DFT results

The (001) surface of HfTi4N5 (I4/m) (8.7 Å film) was studied in DFT (r2SCAN), where its E_vac − E_F equals 2.6 eV.

Within DFT (PBE), the (100) face of orthorhombic palladium nickel silicide (PdNiSi2) (Pmn21) (11.9 Å film) is found to have an E_vac − E_F of 4.6 eV.

Within DFT-LDA, the (110) tetragonal Mo-Co-Ni compound Mo2Co2Ni surface (I4/mmm) (7.4 Å film) is found to have an E_vac − E_F of 4.4 eV.

the (111) alpha-Fe surface (5.6 Å film) was studied in RPBE, where its E_vac − E_F equals 3.9 eV. In experiments on it, the work function is 4.81 eV (bcc, single crystal, (111) face, photoemission).

Within DFT (PBEsol), the (110) surface of TiGeSi (F222) (4.2 Å film) is found to have an E_vac − E_F of 3.9 eV.

the (100) orthorhombic Nb-Mo compound NbMo surface (Cmmm) (4.8 Å film) was studied in DFT (PBEsol), where its E_vac − E_F equals 3.5 eV.

The (11-20) surface of ScNbC2 (R-3m) (7.9 Å film) was studied in DFT (PBEsol), where its E_vac − E_F equals 3.8 eV.

Within DFT (r2SCAN), the (001) tetragonal Cu-Au-Sn compound CuAuSn surface (I4/mmm) (19.2 Å film) is found to have an E_vac − E_F of 4.7 eV.